Computed values

Formula; Space group; Case; Method; Remark; Result
KRbS₅; Cm, #8; -; DFT-HSE06; -; "calculated smallest direct gap 2.341 eV; hole mass (harmonic mean over directions) 1.646 m_e"
Si₂C₃; Imm2, #44; at 3 GPa; r2SCAN+rVV10; -; "lattice constant a 2.719 Å; lattice constant b 2.725 Å; lattice constant c 27.03 Å; density 3.058 g/cm³; mean distance to the nearest neighbour 1.774 Å; shortest distance from C to its first shell of neighbours 1.602 Å"
CrCsTeO₆; P312, #149; at 5 GPa; DFT-PBEsol; -; mean electron mass 0.79 m_e
In₅RhEr; P4/mmm, #123; -; DFT-PBEsol; -; net moment 0.3 μB/atom
Cs4F3Br; Pmmm; -; DFT-r2SCAN; -; calculated band gap 5.1 eV
AuS; C2/m, #12; -; PBEsol+D3(BJ); doubtful: it relaxed to a cell whose proportions differ from the given one's by over 8%; energy relative to the P21/c structure -4.11 meV/atom
Cu₃Ni₂Co₂; Imm2, #44; -; DFT-PBEsol; -; "lattice constant a 2.457 Å; lattice constant b 3.558 Å; lattice constant c 17.26 Å; density 9.375 g/cm³; mean distance to the nearest neighbour 2.449 Å; shortest distance from Ni to its first shell of neighbours 2.440 Å"
WMoNbSSe₅; Cm, #8; +2.4% biaxial strain in the (001) plane; r2SCAN+D3(BJ); -; calculated band gap 0.0 eV
AlCrLa₂O₆; P4/mmm, #123; -; DFT-r2SCAN; not the ground state; "lattice constant a 5.409 Å; lattice constant c 3.845 Å; density 6.682 g/cm³; mean distance to the nearest neighbour 2.055 Å"
HfPt2S2Se4; P3m1; -; HSE06+D3; -; calculated band gap 0.8 eV
Ba2CoAuN; P4/mmm; -1% biaxial strain in the (001) plane; MGGAC; -; density of states within about 0.2 eV of the Fermi level 0.439 states/eV per atom
Ag₂SiO₃; P2₁2₁2₁, #19; +1.6% uniaxial strain along [010]; DFT-r2SCAN; -; mean electron mass 0.50 m_e